Calculated properties

r²SCAN ΔSCF on r²SCAN+rVV10 geometries gives an N atom (bonded to N, and to Al and 2 Ni of the surface) of intact adsorbed N2O on NiAl(110) (clean surface) (coverage 1.08 per nm²) (remark: not checked against measurements; at best metastable, as a reacted form is lower) a ΔBE(N 1s) relative to N-bonded N in N2O gas, after adding the adsorbate-free surface work function Φ of -5.64 eV, a N 1s BE shift due to initial-state effects (reference: N attached to one N in an isolated N2O molecule, after addition of the work function of the surface without adsorbate) of -0.57 eV and a final-state part of ΔBE(N 1s) vs. N bonded to N in N2O(g) (work function Φ of the adsorbate-free surface added) of -5.07 eV. PBEsol ΔSCF on r²SCAN geometries gives rhodium at an interstitial site (Rh(i)) in β-silicon nitride (charge -1, atom: N with 3 Si at 1.71 to 1.76 Å, 2.9 Å from the defect) (remark: such values missed their lab check) a N 1s XPS chemical shift vs. the equivalent site in the defect-free crystal of -0.84 eV and a N 1s BE shift referenced to the mean over N sites in the pristine host of -0.75 eV. r²SCAN ΔSCF on r²SCAN+rVV10 geometries gives an N atom (bonded to 2 C and Zr, and to Al of the surface; one of 3 alike) of intact adsorbed Zr(NEtMe)4 on bare α-Al2O3(0001) (coverage 0.73 per nm²) (remark: not checked against measurements) a N 1s core-level shift (CLS) referenced to N bonded to 2 C and Zr in a free Zr(NMeEt)4 molecule of 0.79 eV, an initial-state part of the N 1s shift (relative to N bonded to 2 C and Zr in gaseous Zr(NEtMe)4) of 1.38 eV and a final-state (screening) part of the N 1s shift (relative to N bonded to 2 C and Zr in gaseous Zr(NEtMe)4) of -0.59 eV. r²SCAN ΔSCF on r²SCAN+rVV10 geometries predicts that an N atom (in C10H24N3W; bonded to C and W, and to Ru of the surface; one of 2 alike) of reacted W(NtBu)2(NMe2)2 (split into C10H24N3W (on Ru) and C2H6N (on Ru)) on pristine Ru(0001) (coverage 0.63 per nm²) (remark: not checked against measurements; other products may be lower) has a core-level N 1s binding-energy shift (relative to N bonded to C and W in gaseous W(NtBu)2(NMe2)2, after adding the adsorbate-free surface's work function) of -0.04 eV, an initial-state part of the N 1s shift (relative to N bonded to C and W in gaseous W(NtBu)2(NMe2)2, after adding the adsorbate-free surface's work function) of 2.17 eV and a final-state (screening) part of the N 1s shift (relative to N bonded to C and W in gaseous W(NtBu)2(NMe2)2, after adding the adsorbate-free surface's work function) of -2.21 eV. r²SCAN ΔSCF gives hydrogen at an interstitial site (H(i)) in wurtzite gallium nitride (charge -1, atom: N with 4 Ga at 1.91 to 1.97 Å, 2.4 Å from the defect) (remark: such values missed their lab check) a N 1s core-level binding energy shift from the defect-free crystal of -0.81 eV, an initial-state term of ΔEB(N 1s) (defective minus perfect crystal) of -0.79 eV and a final-state contribution to the N 1s core-level shift relative to the perfect crystal of -0.02 eV. HSE06 ΔSCF on r²SCAN+rVV10 geometries predicts that an N atom (in C9H22N3, which has no bond to the surface; bonded to H and 2 C) of reacted N,N'-diisopropyl-N'',N''-dimethylguanidine (turned into C9H22N3 (with H from the slab, with no bond to the surface)) on SiO2(101) (α-cristobalite, single SiOH: 4.9 nm⁻²) (coverage 0.61 per nm²) (remark: not checked against measurements; other products may be lower) has a core-level N 1s binding-energy shift (relative to N bonded to H and 2 C in gaseous Hguan) of 1.33 eV. HSE06 ΔSCF on r²SCAN+rVV10 geometries gives an N atom (bonded to 2 C and Si, and to Si of the surface) of intact adsorbed SiH3(NEt2) on bare Si(100), with buckled dimers (p(2×2)) (coverage 0.85 per nm²) (remark: not checked against measurements; at best metastable, as a reacted form is lower) a core-level N 1s binding-energy shift (relative to N bonded to 2 C and Si in gaseous SiH3(NEt2)) of 0.97 eV. PBEsol ΔSCF on r²SCAN+rVV10 geometries gives an N atom (in N2, which has no bond to the surface; bonded to N; one of 2 alike) of reacted N2O (split into N2 (with no bond to the surface) and O (on Ge)) on bare Ge(100), with buckled dimers (p(2×2)) (coverage 0.78 per nm²) (remark: not checked against measurements; other products may be lower; less sure, as electrons probably drifted into a level that the hole pulls down; a charge-transfer final state, so the main line may lie higher) a N 1s binding energy shift relative to N bonded to N in gas-phase N2O of -3.09 eV.